formula & system & functional & remark & shortest pseudocubic lattice parameter [angstrom] & intermediate-length cell edge in the pseudocubic setting [angstrom] & length of the longest pseudocubic cell edge [angstrom] \\
\hline
polar o-ZrO$_2$ with 6.25% of the cations replaced by Gd and 1.56% of the O sites left vacant as compensation & 0% biaxial strain relative to the polar phase's (001) plane, lowest-energy orientation for this phase, one Zr$_{30}$Gd$_2$O$_{63}$ SQS cell & r2SCAN+rVV10 & not checked against measurements & 5.088 & 5.126 & 5.277 \\
t-Hf$_{0.5}$Zr$_{0.5}$O$_2$ (space group P42/nmc) co-doped with 12.5% Al and 6.25% Si on cation sites plus 3.12% compensating V_O per O site & σ = 0, single SQS configuration, Hf$_{13}$Zr$_{13}$Al$_4$Si$_2$O$_{62}$ & LDA & not checked against measurements; the tetragonal cell is distorted, and is tetragonal only on average & 4.963 & 4.996 & 5.123 \\
ZrO$_2$ with the monoclinic P21/c structure and 6.25% cationic substitution by Ce & +1% biaxial strain relative to the polar phase's (111) plane, lowest-energy orientation for this phase, one Zr$_{30}$Ce$_2$O$_{64}$ SQS cell & r2SCAN & not checked against measurements & 4.995 & 5.143 & 5.351 \\
t-HfO$_2$ (space group P42/nmc) co-doped with 6.25% Y and 3.12% Si on cation sites plus 1.56% compensating V_O per O site & σ = 0, single SQS configuration, Hf$_{29}$Y$_2$SiO$_{63}$ & LDA & not checked against measurements & 5.024 & 5.024 & 5.072 \\